RPBE//r2SCAN+rVV10 gives the reaction O-SiH(NMe2)2* + Me2NNH2 → O-SiH(NMe2)(NHNMe2)* + HNMe2 (co-reactant's ligand exchange; following O-H* + SiH(NMe2)3 → O-SiH(NMe2)2* + HNMe2; the grafted Si is bonded to one O of the surface) on α-cristobalite SiO$_{2}$(101) surface with 4.9 single silanol groups/nm² (1.63 nm² cell) (remark: not checked against measurements) an adsorption energy E$_{ads}$ of the reactant (negative = exothermic) of -0.33 eV, a reaction energy from separated reactants to separated products of 0.17 eV, an E$_{rxn}$ at the preferred site among those considered (non-interacting reactants to non-interacting products) of -0.02 eV, an energy of the adsorbed products relative to the separated reactants, prior to desorption of 0.06 eV and a desorption energy of the gas-phase product of 0.11 eV.

HSE06-D3(BJ)//r2SCAN+rVV10 with a ωB97M-V cluster correction gives the etch step (*Ge)SiH2(OH) + HF(g) → *GeH + SiH2F(OH)(g) (HF breaking the last Si-Ge back bond) on Ge(111):H (1 H per top Ge) (1.25 nm² cell) (remark: not checked against measurements) an adsorption energy E$_{ads}$ before reaction (negative = exothermic) of -0.38 eV, a reaction energy from separated reactants to separated products of -1.10 eV, a ΔE (separated reactants → adsorbed products) of -1.33 eV and a desorption energy of the gas-phase product of 0.23 eV.